Computed values

IrC [P63/mmc] was studied in r2SCAN, where its theoretical density equals 16.72 g/cm³, its average nearest-neighbor distance equals 2.029 Å, its a equals 3.625 Å, its unit-cell parameter c equals 3.566 Å and its average of the 2 shortest interatomic distances from the C site equals 1.783 Å. Within AM05, LaCu2BiO2Se2 [P4mm] is found to have a compression modulus of 82 GPa. Within PBEsol, Cd2SiO4 [C2/m] is found to have a calculated bandgap energy of 0.9 eV. LaHgHfBi3 [P21/m] was studied in MACE-MPA-0 (machine-learned potential), where its modulus of rigidity (Hill average) equals 10.35 GPa, its Young's modulus (Voigt–Reuss–Hill average) equals 29.08 GPa, its ν (Hill average) equals 0.405, its speed of sound (longitudinal, polycrystalline) equals 2.460 km/s, its S-wave velocity of the polycrystalline material equals 0.985 km/s and its θ_D from elastic constants equals 107.3 K. Within HSE06, Nb3Ru4Al [I4/mmm] (remark: without LO-TO splitting) is found to have a highest Γ-point phonon frequency of 339 cm⁻¹. Within SevenNet-l3i5 (machine-learned potential), IrN2 [P21/c] (+2.4% uniaxial strain along [010], other dimensions held) is found to have an energy relative to the unstrained structure of 9.675 meV atom⁻¹ and a uniaxial tensile stress (negative in compression) of 13.20 GPa. Within MACE-MPA-0 (machine-learned potential), Sc2IrCu [Fm-3m] (+1.6% (110) biaxial strain) is found to have a volume of 17 Å³/atom. Within PBEsol, BaIrRh [Imma] is found to have a formation energy per atom of -0.1 eV/atom.